Calculated properties

Crystal & Functional & Remark & Result \\
\hline
one Ar atom on free-standing monolayer 1H-MoSe2 with one Se vacancy in the upper face & transition-state theory on r2SCAN+rVV10 & not checked against measurements; bonds of the sheet break open; new bonds form within the sheet; rough, by a factor of ten or more; no tunnelling & common logarithm of the passage rate in s⁻¹ through one opening from gas at 1 bar and 25 °C -130.3; log₁₀ of the preexponential factor A in s⁻¹ for crossing the membrane, per opening, from gas at 25 °C and 1 bar 5.6; common logarithm of the passage rate in s⁻¹ through one opening from gas at 1 bar and 400 °C -54.4; log₁₀ of the preexponential factor A in s⁻¹ for crossing the membrane, per opening, from gas at 400 °C and 1 bar 5.8 \\
defect-free freestanding 1H-WS$_{2}$ monolayer with one Se atom on it & transition-state theory on RPBE-D3(0) on r2SCAN+rVV10 geometries & not checked against measurements; bonds of the sheet break open; new bonds form within the sheet; the atom probably desorbs more easily than it passes; rough, by a factor of ten or more; no tunnelling & log₁₀(k/s⁻¹) for through-sheet barrier crossing from the landing site at 25 °C -116.5; log₁₀(k/s⁻¹) for through-sheet barrier crossing from the landing site at 400 °C -45.1 \\